[HSE] monoclinic O2Zr, interstitial hydrogen atom paired with a substitutional tantalum impurity at the zirconium site, charge +1, spin 1/2, about C1 symmetry, nucleus: Zr with 7 O at 2.05 to 2.26 Å, 3.54 Å from the atom with the most spin (remark: this charge is never the stable one): net spin on the atom (in its Voronoi cell) = 0.006 electrons, net s spin on the atom (in its PAW sphere) = 0.002 electrons, net d spin on the atom (in its PAW sphere) = 0.005 electrons
[HSE] diamond cubic Si (Fd-3m), interstitial vanadium atom paired with a gold substitutional, charge 0, spin 1, about C3v symmetry, nucleus: Si with 3 Si at 2.34 to 2.41 Å, 1 Au at 2.44 Å and 1 V at 2.74 Å, 2.74 Å from the atom with the most spin, mean of 3 alike: net spin on the atom (in its Voronoi cell) = -0.044 electrons, net s spin on the atom (in its PAW sphere) = -0.007 electrons, net p spin on the atom (in its PAW sphere) = -0.018 electrons, net d spin on the atom (in its PAW sphere) = -0.002 electrons
[PBEsol on HSE06 geometries] HfO4Si (I4_1/amd), silicon-on-hafnium antisite defect paired with a substitutional phosphorus impurity at the silicon site, charge 0, spin 1/2, about C1 symmetry, nucleus: Hf with 8 O at 2.11 to 2.26 Å, 6.21 Å from the atom with the most spin: net spin on the atom (in its Voronoi cell) = 0.001 electrons
[HSE] cubic AsGa, substitutional oxygen impurity at the arsenic site paired with a substitutional nitrogen impurity at the arsenic site, charge 0, spin 1/2, about Cs symmetry, nucleus: Ga with 1 N at 2.03 Å and 3 As at 2.48 to 2.50 Å, 3.38 Å from the atom with the most spin (remark: this charge is never the stable one): net spin on the atom (in its Voronoi cell) = 0.014 electrons, net s spin on the atom (in its PAW sphere) = 0.005 electrons, net p spin on the atom (in its PAW sphere) = 0.009 electrons, net d spin on the atom (in its PAW sphere) = 0.003 electrons
[DD-PBE0 on HSE06 geometries] monoclinic HfO2, substitutional indium impurity at the hafnium site paired with a substitutional indium impurity at the hafnium site, charge -1, spin 1/2, about C1 symmetry, nucleus: Hf with 7 O at 2.04 to 2.27 Å, 4.78 Å from the atom with the most spin (remark: this charge is never the stable one): net spin on the atom (in its Voronoi cell) = 0.001 electrons
[DD-PBE0 on HSE06 geometries] 4H-CSi (P6_3mc), substitutional scandium impurity at the silicon site paired with a substitutional fluorine impurity at the carbon site, 4H polytype, charge -1, spin 1/2, on the hexagonal site of Si and the quasi-cubic site of C, about Cs symmetry, nucleus: Sc with 1 F at 2.02 Å and 3 C at 2.13 to 2.17 Å, part of the defect and with the most spin: net spin on the atom (in its Voronoi cell) = 0.207 electrons
[DD-PBE0 on HSE06 geometries] diamond-cubic Ge, cadmium substitutional, at the measured lattice, charge 0, spin 1, about C3v symmetry, nucleus: Cd with 4 Ge at 2.51 to 2.57 Å, part of the defect, 2.57 Å from the atom with the most spin (remark: probably depends on the cell's size; sensitive to the k-mesh): net spin on the atom (in its Voronoi cell) = 0.130 electrons
[r2SCAN on HSE06 geometries] wurtzite GaN, substitutional iron impurity at the gallium site paired with a substitutional arsenic impurity at the nitrogen site, charge 0, spin 5/2, about C3v symmetry, nucleus: Fe with 3 N at 1.95 Å and 1 As at 2.30 Å, part of the defect and with the most spin: net spin on the atom (in its Voronoi cell) = 3.853 electrons
[PBEsol on HSE06 geometries] beta-Ga2O3 (C2/m), substitutional zinc impurity at the gallium site paired with a substitutional titanium impurity at the gallium site, charge +1, spin 1/2, on the Ga site with 4 O at a mean 1.84 Å and the Ga site with 6 O at a mean 2.00 Å, about C1 symmetry, nucleus: Ti with 6 O at 1.81 to 2.14 Å, part of the defect, 4.65 Å from the atom with the most spin: net spin on the atom (in its Voronoi cell) = 0.000 electrons
[r2SCAN on HSE06 geometries] alpha-Al2O3 (R-3c), substitutional fluorine impurity at the oxygen site paired with a substitutional carbon impurity at the aluminum site, charge +3, spin 1/2, about C1 symmetry, nucleus: O with 4 Al at 1.87 to 2.06 Å, 2.43 Å from the atom with the most spin: net spin on the atom (in its Voronoi cell) = 0.186 electrons
[DD-PBE0 on HSE06 geometries] zincblende GeSi, substitutional mercury impurity at the silicon site, an ordered alloy, charge +1, spin 3/2, about Td symmetry, nucleus: Si with 4 Ge at 2.40 Å, 6.8 Å from the atom with the most spin, mean of 12 alike, the higher in isotropic coupling's size of 2 such (remark: the ground state is unsure; probably depends on the cell's size; sensitive to the k-mesh): net spin on the atom (in its Voronoi cell) = 0.003 electrons
[HSE] rutile SnO2 (P42/mnm), Mn on Sn's site, charge 0, spin 3/2, about D2h symmetry, nucleus: Mn with 6 O at 1.94 to 1.96 Å, part of the defect and with the most spin: net spin on the atom (in its Voronoi cell) = 3.064 electrons, net s spin on the atom (in its PAW sphere) = 0.018 electrons, net p spin on the atom (in its PAW sphere) = 0.030 electrons, net d spin on the atom (in its PAW sphere) = 3.017 electrons
[HSE] 3C-GaP, substitutional tantalum impurity at the gallium site, charge 0, spin 1, about Td symmetry, nucleus: Ga with 4 P at 2.35 to 2.37 Å, 3.89 Å from the atom with the most spin, mean of 12 alike: net spin on the atom (in its Voronoi cell) = 0.023 electrons, net s spin on the atom (in its PAW sphere) = 0.011 electrons, net p spin on the atom (in its PAW sphere) = 0.013 electrons
[PBEsol on HSE06 geometries] bixbyite O3Y2, substitutional fluorine impurity at the oxygen site paired with a substitutional calcium impurity at the yttrium site, charge -1, spin 1/2, on the Y site with 6 O at a mean 2.28 Å, about C1 symmetry, nucleus: Y with 5 O at 2.23 to 2.35 Å and 1 F at 2.34 Å, with the most spin: net spin on the atom (in its Voronoi cell) = 0.137 electrons
[HSE] zinc-blende InP (F-43m), In on P's site, charge -1, spin 1/2, about Cs symmetry, nucleus: P with 4 In at 2.54 to 2.61 Å, 4.14 Å from the atom with the most spin, mean of 2 alike: net spin on the atom (in its Voronoi cell) = 0.043 electrons, net s spin on the atom (in its PAW sphere) = 0.004 electrons, net p spin on the atom (in its PAW sphere) = 0.021 electrons
[r2SCAN on HSE06 geometries] C (Fd-3m), sulfur-vacancy complex, charge -1, spin 1/2, about D3d symmetry, nucleus: C with 4 C at 1.54 to 1.55 Å, 5.67 Å from the atom with the most spin, mean of 6 alike: net spin on the atom (in its Voronoi cell) = 0.004 electrons